Calculated properties

12H polytype of CdI2 [P-3m1] was studied in rev-vdW-DF2, where its formation energy from the elements equals -0.87 eV atom⁻¹. Experiment gives CdI2 (CdI2 type, P-3m1) a formation enthalpy of -203 kJ/mol.

orthorhombic Hf2Zr2NbN5 [Imm2] was studied in HSE06 (remark: doubtful: it includes the strain energy of another functional's geometry), where its formation energy from the elements equals -1.66 eV atom⁻¹.

Within HSE06, monoclinic Pb2MgCdSn2Se6 [C2] is found to have a formation energy from the elements of -0.64 eV atom⁻¹.

β-Ga2Se3 [Cc] was studied in OFR2 (remark: doubtful: it includes the strain energy of another functional's geometry), where its formation energy from the elements equals -0.63 eV atom⁻¹. Measurements on Ga2Se3 (cubic, F-43m) find a formation enthalpy of -0.8474 eV/atom (298 K).

Within rVV10, a two-dimensional (2D) nanosheet of monoclinic V2Pt3Se5Te5 [Cm] (1 layer) is found to have a formation energy from the elements of -0.24 eV atom⁻¹.

Within PET-MAD-S 1.6 (machine-learned potential), Mg3ZnCd6S2Te8 [P1] is found to have a formation energy from the elements of -0.79 eV atom⁻¹.

Mg3Ag2Ga9 [C2/m] was studied in PBEsol, where its formation energy from the elements equals -0.11 eV atom⁻¹.

rhombohedral MgScS2 [R-3m] was studied in LDA (remark: doubtful: it includes the strain energy of another functional's geometry), where its formation energy from the elements equals -1.78 eV atom⁻¹.

Within optPBE-vdW, a two-dimensional (2D) nanosheet of rhombohedral SiSb2Te4 [R-3m] (1 layer) is found to have a formation energy from the elements of 0.02 eV atom⁻¹.

Within MS2, tetragonal CsRbCu2F6 [I422] (remark: doubtful: it includes the strain energy of another functional's geometry) is found to have a formation energy from the elements of -1.97 eV atom⁻¹.

Within r2SCAN, tetragonal MgCdSn8Te10 [P4/m] is found to have a formation energy from the elements of -0.34 eV atom⁻¹.

ScGeSe [P4/nmm] was studied in MACE-MPA-0 (machine-learned potential), where its formation energy from the elements equals -1.09 eV atom⁻¹.

Within PET-OMat-S (machine-learned potential), orthorhombic Co3Rh2NiAl6 [Immm] is found to have a formation energy from the elements of -0.74 eV atom⁻¹.

A two-dimensional (2D) nanosheet of tetragonal Hf2NbTe2 [I4/mmm] (1 layer) was studied in r2SCAN+D3(BJ), where its formation energy from the elements equals -0.60 eV atom⁻¹.

Within PET-OMat-S (machine-learned potential), tetragonal Sc3Ru2Cu [P4/mmm] is found to have a formation energy from the elements of -0.49 eV atom⁻¹.

Within PBEsol, tetragonal Ta2WAl [P4/mmm] is found to have a formation energy from the elements of -0.11 eV atom⁻¹.

tetragonal ZrRhAu [I4mm] was studied in PBEsol, where its formation energy from the elements equals -0.68 eV atom⁻¹.

Within r2SCAN-L, hexagonal Ba3SnN [P63/mmc] (remark: doubtful: it includes the strain energy of another functional's geometry) is found to have a formation energy from the elements of -0.72 eV atom⁻¹.

orthorhombic Hf3Se [Cmcm] was studied in AM05 (remark: doubtful: it includes the strain energy of another functional's geometry), where its formation energy from the elements equals -0.58 eV atom⁻¹.

Au2Al [Cmc21] was studied in BEEF-vdW (remark: doubtful: it includes the strain energy of another functional's geometry), where its formation energy from the elements equals -0.23 eV atom⁻¹. When Au2Al (γ) is measured, the formation enthalpy is -104.7 kJ/mol.

Within PBEsol, rhombohedral Pd2Ni5 [R-3m] is found to have a formation energy from the elements of 0.08 eV atom⁻¹.

Hf3Pt2PdZnIn2 [Amm2] was studied in r2SCAN, where its formation energy from the elements equals -0.81 eV atom⁻¹.

monoclinic Sc6HfZrO12 [Pm] was studied in PBEsol, where its formation energy from the elements equals -3.48 eV atom⁻¹.

trigonal Mg2Ti4CN [P-3m1] was studied in LDA (remark: doubtful: it includes the strain energy of another functional's geometry), where its formation energy from the elements equals -0.84 eV atom⁻¹.

monoclinic PtZn4Co4 [Cm] was studied in PET-OMat-S (machine-learned potential), where its formation energy from the elements equals -0.04 eV atom⁻¹.

Within r2SCAN, orthorhombic Co2WSiGe [Cmcm] is found to have a formation energy from the elements of 0.18 eV atom⁻¹.

monoclinic MgGa2Se3Te [C2] was studied in LDA, where its formation energy from the elements equals -0.68 eV atom⁻¹.

orthorhombic Y8O3N3 [C222] was studied in PBEsol (remark: doubtful: it relaxed to a cell whose proportions differ from the given one's by over 8%), where its formation energy from the elements equals -2.09 eV atom⁻¹.

hexagonal Sc3Zr3MnSb2 [P-62m] was studied in PBEsol (remark: doubtful: it relaxed to a cell whose proportions differ from the given one's by over 8%), where its formation energy from the elements equals -0.55 eV atom⁻¹.

Within HSE06, tetragonal RhNiP [P4/nmm] (remark: doubtful: it includes the strain energy of another functional's geometry) is found to have a formation energy from the elements of -0.84 eV atom⁻¹.

Within r2SCAN, CaPdAlSi2 [I-4m2] is found to have a formation energy from the elements of -0.66 eV atom⁻¹.

Within HSE06, monoclinic LaY5Ir2O14 [C2/m] (remark: doubtful: it includes the strain energy of another functional's geometry) is found to have a formation energy from the elements of -2.77 eV atom⁻¹.